Simulation summary

* freestanding (001)-oriented monoclinic Hf$_{0.5}$Zr$_{0.5}$O$_{2}$ (P21/c) thin film with a thickness of 6 cation layers, Hf and Zr in alternate planes, 2×1 cell, bare, doped with 2 Sc for Hf and 1 O vacancy per 53 Å² cell, dopants in the outermost cation layer at the face with the lower vacuum level before doping: LDA on r2SCAN+rVV10 geometries (remark: not checked against measurements) solution energy (taking up bixbyite Sc2O3 and giving off monoclinic HfO2) -0.291 eV per Sc, change on doping in the vacuum-level step (face with the higher vacuum level before doping minus face with the lower vacuum level before doping) 0.23 eV